Calculated properties

* short-circuited W(110)/Pca2_1-Hf₀.₅Zr₀.₅O₂(001)/W(110) heterostructure, 8 cation planes thick, ordered alloy, bcc W strained to fit the film, abrupt single-domain model, polarization counted from cubic fluorite, with Mo in place of the metal of the electrode's first plane at its top interface, polarized away from the top interface, planes counted from the interface that the polarization points away from: r2SCAN+rVV10 (remark: not checked against measurements) LDOS at EF (cation plane 1) 0.090 per eV per cation, LDOS at EF (cation plane 2) 0.0047 per eV per cation, LDOS at EF (cation plane 3) 0.00024 per eV per cation, LDOS at EF (cation plane 4) 1.9e-05 per eV per cation, LDOS at EF (cation plane 5) 5.1e-05 per eV per cation, LDOS at EF (cation plane 6) 0.00061 per eV per cation
* Al3Sc [Pm-3m], L12 structure, in compression along [100], other stresses relaxed: r²SCAN tensile modulus at low strain 193 GPa